Calculated properties

According to BLYP, C49 hafnium digermanide has a near-Fermi-level density of states (DOS, window half-width ≈ 0.4 eV) of 0.298 states/eV per atom.

According to PBEsol, Co4PdPtNi6 (P3m1) (1 + 1 superlattice) has a volume per atom of 11.4 Å³/atom.

According to PBEsol, Nb2AgRuIr2Cu2 (Pmmm) (2 + 2 superlattice) has a near-Fermi-level density of states (DOS, window half-width ≈ 0.4 eV) of 0.658 states/eV per atom.

According to SevenNet-0 (machine-learned potential), KGdS2 (R-3m) has an enthalpy of formation of -1.90 eV atom⁻¹.